DFT results

Crystal; Method; Remark; Result
ZnO, doped with 10^16.5 cm⁻³ Li, grown at 950 °C with anion share 1 and 10^0 bar of hydrogen, annealed at 950 °C; VASP (PBEsol with hybrid band edges); hydrogen from H2 or its compound with the anion, whichever gives it the lower chemical potential; "Fermi level position at 300 K 0.467 eV; acceptor transition level relative to the VBM 0.400 eV; decimal logarithm of the compensation charge density in cm⁻³ 16.31; log₁₀(solubility/cm⁻³) 20.49; chemical-potential supersaturation -0.825 eV"
GaN containing 10^18 Zn atoms/cm³, grown at 1050 °C and anion richness 0 (0 = anion-poor, 1 = anion-rich); our DFT code (r2SCAN); -; Fermi level position at 300 K 0.220 eV
GaN, doped with 10^17.2 cm⁻³ Mg and 10^16.75 cm⁻³ Ge, grown at 700 °C with anion share 1 and 10^−4 bar of hydrogen; our DFT code (r2SCAN); hydrogen from H2 or its compound with the anion, whichever gives it the lower chemical potential; "Fermi level position at 300 K 0.230 eV; acceptor transition level relative to the VBM 0.218 eV"
SnO2 containing 10^16 In atoms/cm³, grown at 1300 °C and anion richness 1 (0 = anion-poor, 1 = anion-rich); our DFT code (r2SCAN); -; "Fermi level position at 300 K 0.221 eV; acceptor transition level relative to the VBM 0.147 eV; log₁₀(solubility/cm⁻³) 20.22; chemical-potential supersaturation -1.82 eV"
GeO2 doped to 10^15.5 cm⁻³ with aluminum and grown at 700 °C in 10^−4 bar of hydrogen with the anion chemical potential a fraction 1 of the way from the anion-poor to the anion-rich limit; VASP (PBEsol); hydrogen from H2 or its compound with the anion, whichever gives it the lower chemical potential; "Fermi level position at 300 K 0.246 eV; chemical-potential supersaturation -1.62 eV"
cubic GaN with 20% cubic AlN, doped with 10^18.5 cm⁻³ Mg, grown at 1200 °C with anion share 1 and 10^−2 bar of hydrogen, annealed at 600 °C; our DFT code (r2SCAN); hydrogen from H2 or its compound with the anion, whichever gives it the lower chemical potential; Fermi level position at 300 K 0.130 eV
AlN, doped with 10^19 cm⁻³ Mg, grown at 1400 °C with anion share 1; our DFT code (r2SCAN); -; "Fermi level position at 300 K 0.159 eV; acceptor transition level relative to the VBM 0.309 eV; chemical-potential supersaturation -0.222 eV"